Computed values

Calculations on rhombohedral Al2In3N2As3 (space group R3m) with GGA-PBEsol yield a volume of 20.5 Å³ per atom. With MS2, we obtain for trigonal InKO2 (space group P-3m1) a volume of 14.7 Å³ per atom.